Simulation summary

crystal  space group  case  method  remark  result
RhCo  -  (100) film, about 8 Å thick ({0001} on the underlying hexagonal axes), with Ni for the outermost Co  AM05  -  density of states within about 0.2 eV of the Fermi level 1.593 states/eV per atom; spin polarisation near the Fermi level -10.24 %; largest spin moment on one atom 1.812 μB
chromium gallium carbide MAX phase  -  neutral $\mathrm{V_{Cr}}$, 32-atom supercell  GGA-PBEsol  -  density of states within about 0.4 eV of the Fermi level 0.774 states/eV per atom; spin polarisation near the Fermi level 4.36 %; net spin moment of the cell 1.585 μB; largest spin moment on one atom 0.521 μB
PbSn$_{3}$O$_{4}$  -  $\mathrm{Cu_{Pb}}$ in a sheet, 1-in-4 replacement  GGA-PBEsol  -  largest spin moment on one atom 0.539 μB
Co$_{3}$Pd  P$\bar{6}$m2  $\mathrm{Pt_{Pd}}$, Pt doping level: 25%  GGA-PBEsol  -  density of states within about 0.4 eV of the Fermi level 0.983 states/eV per atom; spin polarisation near the Fermi level -58.61 %; net spin moment of the cell 21.3 μB; largest spin moment on one atom 1.749 μB
(100)-oriented PbSi$_{4}$Ge$_{5}$ surface  I$\bar{4}$m2  film thickness 6.1 Å  GGA-PBE  doubtful: the cells may differ in a second way, such as a distortion that only some of them made, so their differences needn't come from the stated change  work function 4.34 eV
(110)-oriented La$_{3}$PTe$_{2}$ surface  I4/mmm  film thickness 6.3 Å  r²SCAN  doubtful: it includes the strain energy of another functional's geometry  surface energy 0.48 J/m²
TiSnS$_{2}$Se$_{2}$  -  nanosheet  GGA-PBEsol  -  lattice constant a 3.510 Å; lattice constant b 6.398 Å; mean distance to the nearest neighbour 2.513 Å; height between the outermost atoms 3.243 Å; mean distance from Sn to its 6 nearest neighbours 2.646 Å
PbBiFeZrO$_{6}$  Imm2  -  GGA-PBEsol  -  magnetic moment 0.50 μB per atom